Simulation summary

CdZnCl4 in C2/m
functional: PBE+D3(BJ)
lowest zone-center optical phonon frequency (negative if imaginary): 55.52 cm^-1
direction-averaged optical dielectric constant: 3.522

Cu2AlGaS4 in P-3m1
functional: SevenNet-0 (machine-learned potential)
ΔEf: -0.53 eV/atom

KLiS in P63/mmc
functional: PBEsol
remark: doubtful
lattice parameter c: 8.795 angstrom

Ba2ZrSnO6 in P4/mmm
functional: SevenNet-l3i5 (machine-learned potential)
elastic stiffness coefficient c44: 84.89 GPa